Simulation summary

* Pb2AsTaO6 in P4/mmm, at 8 GPa: GGA-PBE atomic volume 13.2 Å³ per atom
* SSeV, ultrathin sheet, in-plane strain: +1%, biaxial: DFT-LDA magnetic moment 0.00 μ_B/atom
* NbRu4Ti2W in #47: GGA-PBE atomic volume 15.0 Å³ per atom
* GeHfO8Sn2 in #47: DFT-LDA CBM effective mass 0.25 mₑ